{"formula": "Ba4CaAl5Sn", "sg": "P-6m2", "case": "Bi substituting for Sn, 1 in 4", "xc": "r2SCAN+rVV10", "DOS near EF (about ±0.4 eV) [states/eV per atom]": 0.290}
{"formula": "Zr4ScSe8", "sg": "R-3m", "case": "C_{i}^0, supercell of 26 atoms", "xc": "HSE12s", "DOS near EF (about ±0.4 eV) [states/eV per atom]": 0.246}
{"formula": "Sn4AuSb3", "sg": "Pmn21", "case": "Sn_{Au}^0, supercell of 32 atoms", "xc": "vdW-DF2", "DOS near EF (about ±0.4 eV) [states/eV per atom]": 0.328}
{"formula": "CrRu2Sn", "sg": "R-3m", "case": "Ga substituting for Sn, 1 in 8", "xc": "DFT-r2SCAN", "DOS near EF (about ±0.4 eV) [states/eV per atom]": 0.311, "total magnetization of the cell [Bohr magnetons]": 0.000, "maximum site-projected spin moment [Bohr magnetons]": 2.614}
{"formula": "Mo6WTa5", "sg": "Immm", "xc": "GAM", "DOS near EF (about ±0.4 eV) [states/eV per atom]": 0.687}
{"formula": "GaB5P6", "sg": "P3m1", "case": "O_{P} (site 2 of 6), dopant: O, 5.56%", "xc": "DFT-r2SCAN", "DOS near EF (about ±0.4 eV) [states/eV per atom]": 0.061}
{"formula": "ZrZn3", "sg": "P63/mmc", "xc": "r2SCAN+SOC", "DOS near EF (about ±0.4 eV) [states/eV per atom]": 0.375}
{"formula": "Sn6NiCo3Y", "sg": "Cm", "xc": "DFT-r2SCAN", "DOS near EF (about ±0.4 eV) [states/eV per atom]": 0.560, "alloy formation enthalpy from the I-42m parent compounds YCo4Sn6 and YNi4Sn6 [meV per atom]": 3.758}
{"formula": "V4W5", "sg": "I4/mmm", "case": "neutral W-on-V antisite, 27-atom cell", "xc": "DFT-HSE06", "DOS near EF (about ±0.4 eV) [states/eV per atom]": 0.613}
{"formula": "Co21B6Ge2", "sg": "Fm-3m", "case": "Pt_{Co} (next to 12 Co), substituted fraction x = 1/21", "xc": "WC", "DOS near EF (about ±0.4 eV) [states/eV per atom]": 1.132, "spin polarization P close to the Fermi level [%]": -25.55, "total magnetization of the cell [Bohr magnetons]": 15.24, "maximum site-projected spin moment [Bohr magnetons]": 1.057}
{"formula": "Ti5NbC6", "sg": "P2/m", "xc": "HISS", "DOS near EF (about ±0.4 eV) [states/eV per atom]": 0.132}
{"formula": "GaInNSb", "sg": "Pmn21", "case": "O_{N}, substituted fraction x = 1/8", "xc": "r2SCAN+D4", "DOS near EF (about ±0.4 eV) [states/eV per atom]": 0.193}